First-principles data

amorphous Hf83Ti9Ta8 oxide
functional: r²SCAN+rVV10
remark: a learned potential made the glass
Cahill-Pohl minimum thermal conductivity at 300 K: 0.90 W/(m K)
Cahill-Pohl minimum thermal conductivity at high temperature: 1.0 W/(m K)
longitudinal speed of sound: 4.64 km/s
transverse speed of sound: 2.44 km/s

non-crystalline In0.5Al0.27Sn0.23Ox
functional: r²SCAN+rVV10
remark: a learned potential made the glass
Cahill-Pohl minimum thermal conductivity at 300 K: 0.98 W/(m K)
Cahill-Pohl minimum thermal conductivity at high temperature: 1.1 W/(m K)
longitudinal speed of sound: 5.37 km/s
transverse speed of sound: 2.71 km/s

non-crystalline InAlSiOx (In:Al:Si = 88:6:6)
functional: r²SCAN+rVV10
remark: a learned potential made the glass
Cahill-Pohl minimum thermal conductivity at 300 K: 0.88 W/(m K)
Cahill-Pohl minimum thermal conductivity at high temperature: 0.97 W/(m K)
longitudinal speed of sound: 4.86 km/s
transverse speed of sound: 2.43 km/s

non-crystalline germanium-arsenic-selenium (30 at.% Ge, 40 at.% As and 30 at.% Se)
functional: r²SCAN+rVV10
remark: a learned potential made the glass; its conductivities tend to be high
Cahill-Pohl minimum thermal conductivity at 300 K: 0.37 W/(m K)
Cahill-Pohl minimum thermal conductivity at high temperature: 0.38 W/(m K)
longitudinal speed of sound: 2.84 km/s
transverse speed of sound: 1.59 km/s

non-crystalline C:H (42 at.% H, 1.477 g/cm3)
functional: r²SCAN+rVV10
remark: a learned potential made the glass
Cahill-Pohl minimum thermal conductivity at 300 K: 1.5 W/(m K)
Cahill-Pohl minimum thermal conductivity at high temperature: 2.0 W/(m K)
longitudinal speed of sound: 6.82 km/s
transverse speed of sound: 3.89 km/s

non-crystalline Ga–Sb–Te (23 at.% Ga, 30 at.% Sb and 47 at.% Te)
functional: r²SCAN+rVV10
remark: a learned potential made the glass; its conductivities tend to be high
Cahill-Pohl minimum thermal conductivity at 300 K: 0.29 W/(m K)
Cahill-Pohl minimum thermal conductivity at high temperature: 0.29 W/(m K)
longitudinal speed of sound: 2.55 km/s
transverse speed of sound: 1.43 km/s

non-crystalline Ag–Ge–Te (13 at.% Ag, 16 at.% Ge and 71 at.% Te)
functional: r²SCAN+rVV10
remark: a learned potential made the glass; its conductivities tend to be high
Cahill-Pohl minimum thermal conductivity at 300 K: 0.28 W/(m K)
Cahill-Pohl minimum thermal conductivity at high temperature: 0.29 W/(m K)
longitudinal speed of sound: 2.50 km/s
transverse speed of sound: 1.34 km/s

non-crystalline Ge–P–Te–Se (20 at.% Ge, 10 at.% P, 18 at.% Te and 52 at.% Se)
functional: r²SCAN+rVV10
remark: a learned potential made the glass; its conductivities tend to be high
Cahill-Pohl minimum thermal conductivity at 300 K: 0.26 W/(m K)
Cahill-Pohl minimum thermal conductivity at high temperature: 0.26 W/(m K)
longitudinal speed of sound: 2.23 km/s
transverse speed of sound: 1.23 km/s